Calculated properties

Mo-site-doped 2H-MoTe<sub>2</sub> (P63/mmc) with an atomic ratio Ta/(Mo + Ta) of 2% (2.6×10²⁰ cm⁻³), ordered uncharged dopants in a bulk layered crystal, r2SCAN+rVV10-optimized lattice of the undoped material, spin-orbit effects ignored by r²SCAN on r²SCAN+rVV10 geometries (remark: the same calculation in HSE06 missed its lab check) -> hole optical mass from rigid-band filling of the pure host to the same carrier concentration 1.30 m_e, bare plasma frequency ω<sub>p</sub> of the pristine host under rigid-band p-type doping to the same carrier density 0.524 eV